Compound  Symmetry  System  Method  Remark  Result
O at an interstitial site in amorphous In-Zn oxide (In:Zn = 1:3 at. ratio)  -  mean over sites  r2SCAN + transition-state theory  a learned potential made the glass; not checked against measurements; it may sooner change its charge at most sites; a lower hop is often missed  log₁₀(k/s⁻¹) for lowest-barrier transfer of the O–O bond to a new O pair, q = 0, 100 °C -0.2; log₁₀(k/s⁻¹) for lowest-barrier transfer of the O–O bond to a new O pair, q = 0, 250 °C 3.6; log₁₀(k/s⁻¹) for lowest-barrier transfer of the O–O bond to a new O pair, q = 0, 400 °C 5.8
fluorinated monoclinic HfO2(-111) surface (18.3 F/nm²)  -  surface Hf atom (bonded to 4 F and 4 O; 2.2 Å below the adsorbate-free surface's top heavy atom) beside intact adsorbed CF3COOH, coverage 0.76 per nm²  r2SCAN on r2SCAN+rVV10 geometries  the surface is metastable, as it has a lower form; a bond of the surface opens  Bader charge on Hf in the ground state 2.73 e; net Bader charge of the core-ionized hafnium atom, core-hole charge included 2.93 e
clean Mo(110)  -  band of the bend of SiH bonded to four Mo (the higher in wavenumber of 2 such; one mode per cell) at the reacting site before the step SiH2* → SiH* + H* (earlier: SiH4 dissociates at its bond to H, then the fragment gives H to the face), 1.1 nm² cell  rev-vdW-DF2  such values missed their lab check in r2SCAN+rVV10  harmonic vibrational frequency 571 cm-1
interstitial carbon near the interface between amorphous HfO2 and the underlying amorphous InGaZn4O7  -  1.1 Å into the amorphous InGaZn4O7 from interface 2, bonded to 3 O at charge +4, bonded to 1 In + 2 O at charge 0  HISS  one site in one model; one charge is only metastable; the glass itself may hold the carrier; includes a wider rearrangement of the stack; the defect moves or rebonds away from this site; not converged with the cell's size; an unsure charge correction; its depth differs with its charge; the same calculation in HSE06 missed its lab check  ε(+4/0) − E_VBM, a-InGaZn4O7 3.76 eV
the reaction SiH2I2* → SiHI2* + H* on Si-terminated C54-TiSi2(111) precovered with 5.9 I per nm²  -  1.36 nm² cell  rev-vdW-DF2  this method missed its lab check on clean surfaces' barriers; the surface itself rearranges; the layer rearranges into a higher form than its reference, and a lower one may exist; the layer has a lower arrangement that the search missed; only an estimate, as no saddle converged  reverse E_a relative to isolated adsorbed products 1.32 eV
low quartz (silicon(IV) oxide)  -  Ga_Si-Ge_Si complex, charge 0, spin 1/2, about C1 symmetry, nucleus: Si with 4 O at 1.59 to 1.62 Å, 3.52 Å from the atom with the most spin  r2SCAN on HSE06 geometries  HSE06, which gave the structure, may spread the hole too far  Voronoi spin population of the atom -0.001 electrons
interstitial Co in amorphous As2Se3  -  charge +1, mean over cells' lowest sites  r2SCAN  this method missed its lab check; a learned potential made the glass; the guest binds to a flaw of the glass in some cells  shortest Co–X distance (X = any atom) 2.35 Å
the aqueous cleavage of the Al-O bond of AlF2(H2O)-OAl(OH)2(H2O) (a cluster model of Al2O3) by H3PO4  -  3 further explicit waters, etchant at 1 mol/L, a path on which the metal first binds the new group  PBE0-D3(BJ)/SMD//B3LYP-D4  this method missed its lab check; includes the metal's uptake of water; the metal may hold too few waters; forms with a further bridge, which can be much lower, were left out  ΔG_RC relative to isolated reactants (T = 25 °C) -40.0 kJ mol⁻¹; Gibbs energy of activation Δ‡G for TS1 measured from the isolated reactants (formation of the Al-O bond, 25 °C) -13.3 kJ mol⁻¹; Gibbs free energy change from the separated reactants to the bond-intact intermediate bearing a new non-water ligand on the metal center at 25 °C -54.0 kJ mol⁻¹; Gibbs free energy of the product complex relative to the separated reactants at 25 °C -47.6 kJ mol⁻¹
the reaction Al(C2H5)2(Cp)* → Al(C2H5)2* + (Cp)* on Al/Cu-terminated η2-CuAl(001) (axes b < c < a)  -  -  r2SCAN+rVV10//rev-vdW-DF2  this method puts whole depositions too far uphill; an adsorbate's ring lies on the surface, and has nearly left its metal  energy of reaction with all species adsorbed separately -0.37 eV
the aqueous oxidation of the Ge-Si bond of GeH(SiH3)(OH)-SiH3 (a cluster model of SiGe) by peracetic acid with HF  -  3 further explicit waters, etchant at 1 mol/L, its parts already together, an alternative to the lowest path found, multistep oxidation  PBE0-D3(BJ)/SMD//B3LYP-D4  this method missed its lab check; ωB97M-V's barriers for Ge and SiGe are far above those from measured etch rates  activation free energy at 25 °C (largest rise from the reactants or any earlier minimum) 66.9 kJ mol⁻¹
gas-phase reaction between Ta(N(CH3)2)5 and SiH2Cl2 that forms TaH(N(CH3)2)4 and SiHCl2N(CH3)2  -  -  r2SCAN-D4//ωB97X-D3(BJ)  not checked against measurements  molar reaction enthalpy Δ_rH at T = 298 K -8.7 kJ mol⁻¹
bond scission CH3CH(CH3)OH(a) → CH3C(CH3)OH(a) + H(a) on Ru(0001) with an ethylbenzene adlayer of 1.3 molecules/nm²  -  1.59 nm² cell, PhEt: ethylbenzene  r2SCAN+rVV10//rev-vdW-DF2  the same calculation in rev-vdW-DF2 missed its lab check on clean surfaces' barriers  energy barrier for the surface reaction from the adsorbed initial state 0.72 eV
Sn at the Σ3 (112)[1-10] symmetric tilt grain boundary in fcc Ir  -  substituting for Ir, 5.52 solute atoms per nm²  r2SCAN + Landauer transport  this method missed its lab check on pure metals' clean boundaries; may not be converged  impurity-induced excess boundary resistance (resistance × area) 0.28 fΩ m²; RA product 0.855 fΩ m²; 1 − T̄ (T̄ = mean electron transmission probability) 63.1 %; Landauer conductance per unit cross-sectional area 0.7379 ×10¹⁵ S/m²
Ga-Zn-O in the amorphous phase (Ga:Zn at. ratio 5:1)  -  O atom (bonded to 2 Ga and 1 Zn at 1.83 to 1.94 Å), defect-free, quenched sample 4  r2SCAN with semicore states  such values missed their lab check; a learned potential made the glass  ¹⁷O NMR quadrupolar coupling parameter C_Q 4.81 MHz
alpha-quartz GeO2  P3121  Al on Ge's site next to Si on Ge's site, charge 0, spin 1/2, about C1 symmetry, nucleus: Ge with 4 O at 1.73 to 1.75 Å, 3.72 Å from the atom with the most spin  r2SCAN on HSE06 geometries  HSE06, which gave the structure, may spread the hole too far  ⁷³Ge quadrupolar coupling constant -12.6 MHz; Voronoi spin population of the atom 0.000 electrons
In-Zn-O in the amorphous phase (In:Zn at. ratio 5:1)  -  O atom (bonded to 3 In; 2.71 Å from the defect) at interstitial H (charge +1; as a hydroxyl; nearest metals In at 2.6 Å, In at 2.7 Å, In at 2.7 Å, In at 2.8 Å and In at 2.8 Å)  LAK on r2SCAN geometries  such values missed their lab check; a learned potential made the glass  ¹⁷O NMR quadrupolar coupling parameter C_Q 2.86 MHz
cubic diamond (carbon)  -  O_C-Sn_C complex, in its lowest form at each charge  r2SCAN  -  P_min (q = 0), lowest principal value of the elastic dipole tensor P_ij (P > 0 for expansion) 24.7 eV; middle principal value of the elastic dipole tensor P_ij at q = 0 (positive = expands the crystal) 49.5 eV; highest principal component of the elastic dipole tensor, P_max (charge state 0, positive for expansion of the host) 80.8 eV
hexagonal boron nitride (BN)  #194  layered hexagonal structure, in shear on (10-10) along [-12-10], other stresses relaxed  HSE06 on r2SCAN+rVV10 geometries  past the first instability in r2SCAN+rVV10; on a coarse k-mesh that may miss the band edges  bandgap at the maximum stress of the r2SCAN+rVV10 stress–strain curve 2.77 eV
2H-tungsten(IV) selenide  -  N_Se-v_Se complex, 2H polytype, at the measured lattice, charge +1, C3v symmetry, local vibrational mode: the highest of 2, 2-fold degenerate  HSE06  -  harmonic frequency 733 cm-1
amorphous Ga-Zn oxide (Ga:Zn = 2:1)  -  Zn atom (bonded to 3 O; 2.93 Å from the defect) at interstitial H (charge +1; as a hydroxyl; nearest metals Ga at 2.3 Å, Ga at 2.5 Å, Ga at 2.5 Å, Ga at 2.7 Å and Zn at 2.8 Å)  HSE06 on r2SCAN geometries  such values missed their lab check; a learned potential made the glass; includes a lasting rearrangement of the glass; the sign means little, as η is near 1  electric quadrupole interaction constant C_Q(⁶⁷Zn) 43.5 MHz
initially clean (10-10) surface of GaN after 3.0 N per nm² have each been replaced by 3 F  -  reaction N(surface) + 3 HF(g) → 3 F(surface) + NH3(g), 0.99 nm² cell  rev-vdW-DF2//r2SCAN+rVV10  not checked against measurements  mean energy change of the reaction on going from zero to this coverage -3.30 eV; mean energy of reaction for raising the coverage from 2.0 per nm² to this value -2.91 eV
bare rutile SnO2(110)  -  ordered monolayer of the sulfonic acid C6H6O3S (R-SO3H → RSO3* + H*, R = phenyl, H* on a surface anion), 3.11 molecules per nm², 2 per cell  rev-vdW-DF2  not checked against measurements; sensitive to the slab's thickness  monolayer formation energy per molecule from the uncoated substrate and the vapor (negative values favorable) -2.87 eV; energy change per unit area on reaction of the gas with the uncoated surface (negative if energy is released) -8.9 eV/nm²
gaseous V(NHMe)4  -  name: tetrakis(methylamido)vanadium  binary-encounter-Bethe (BEB) theory on G0W0 levels//ωB97X-D3(BJ)  not checked against measurements  50 eV total electron ionisation (EI) cross-section 27.2 Å²; 70 eV total electron ionisation (EI) cross-section 28.7 Å²; 100 eV total electron ionisation (EI) cross-section 28.0 Å²; 200 eV total electron ionisation (EI) cross-section 22.4 Å²; 500 eV total electron ionisation (EI) cross-section 13.2 Å²; 1000 eV total electron ionisation (EI) cross-section 8.03 Å²
elemental silicon-I  -  point defect Cl_i, charge 0, spin 1/2, about C2 symmetry, nucleus: Si with 4 Si at 2.33 to 2.36 Å, 5.51 Å from the atom with the most spin, mean of 4 alike  DD-PBE0 on HSE06 geometries  the cell is far too small for this state; sensitive to the k-mesh  Voronoi spin population of the atom 0.006 electrons
product complex of the gas-phase protolysis YCp3 + HI → YCp2I + CpH  -  singlet  ωB97M-V//ωB97X-D3(BJ)  not checked against measurements  relative enthalpy ΔH at 298 K (isolated reactants taken as zero) -108.0 kJ mol⁻¹
gas-phase TiH3I···BH3 adduct formed prior to ligand exchange to TiH4 and BH2I  -  singlet  ωB97X-D3(BJ)  -  MBO(H–B) for the additional bond between reactants 1 and 2 0.67; Hirshfeld partial charge summed over the first reactant's atoms 0.09 e
Ga2O3 (amorphous)  -  Ga atom (neighbours O at 1.93, 1.96, 1.96, 2.01 and 2.23 Å; H at 1.64 Å; nearest metal Ga at 2.90 Å; 1.64 Å from the defect) at interstitial H (charge -1; as H on metal; nearest metals Ga at 1.6 Å, Ga at 2.0 Å, Ga at 2.7 Å, Ga at 2.9 Å and Ga at 2.9 Å)  HSE06 on r2SCAN geometries  such values missed their lab check; a learned potential made the glass; usually not the lowest form at this charge  ⁷¹Ga quadrupolar coupling constant C_Q 24.0 MHz; EFG asymmetry parameter η 0.85
aniline adsorbed on amorphous Ta2O5 with 4.7 OH per nm²  -  coverage 0.79 per nm², intact  r2SCAN+rVV10  one small patch, and a learned potential made the glass; the surface is metastable, as it has a lower form  adsorbate net charge from Bader analysis 0.12 e; shift in the local vacuum level above the surface upon adsorption -0.11 eV
In-Ga-O in the amorphous phase (In:Ga at. ratio 1:5)  -  Ga atom (bonded to 4 O; 3.92 Å from the defect) at interstitial H (charge -1; as H on metal; nearest metals Ga at 1.7 Å, Ga at 1.8 Å, Ga at 2.7 Å, Ga at 3.2 Å and Ga at 3.2 Å)  HSE06 on r2SCAN geometries  such values missed their lab check; a learned potential made the glass; usually not the lowest form at this charge  ⁷¹Ga quadrupolar coupling constant C_Q -19.9 MHz
amorphous oxide with a metal composition of In:Ga:Zn = 5:1:3  -  In atom (bonded to 5 O; 2.07 Å from the defect) at an O vacancy with one H 3.7 Å away (charge +1; as H on metal; the missing O was bonded to 3 In and 1 Zn; the metals nearest to the vacant site are Zn at 1.6 Å, In at 2.1 Å, In at 2.6 Å, Zn at 3.0 Å and In at 3.0 Å)  LAK on r2SCAN geometries  such values missed their lab check, which had only other elements; a learned potential made the glass; the sign means little, as η is near 1  ¹¹⁵In NMR quadrupolar coupling parameter C_Q 181 MHz
short-circuited Mo(110)/wurtzite Al0.67Sc0.33N(0001)/Mo(110) capacitor  -  8 cation planes thick, ordered alloy with zigzag chains of the rarer cation, bcc Mo strained to fit the film, abrupt single-domain model, with Sc in place of all the outermost cations at its top interface, at the top electrode  LDA on r2SCAN+rVV10 geometries  the same calculation in r2SCAN+rVV10 missed its lab check; carriers spilled into the film in r2SCAN+rVV10, so barriers and fields reflect a pinned band edge, not the interface; includes any change in the interface's bonding  ΔΦ_B for electrons (P away from electrode − P toward electrode) -2.31 eV
clean Pt(111)  -  ordered monolayer of the alcohol C18H38O (R-OH → RO* + ½ H2, R = octadecyl), 4.28 molecules per nm², 2 per cell  rev-vdW-DF2  not checked against measurements  monolayer formation energy per molecule from the uncoated substrate and the vapor (negative values favorable) -1.06 eV; energy change per unit area on reaction of the gas with the uncoated surface (negative if energy is released) -4.5 eV/nm²; bare-substrate work function 5.99 eV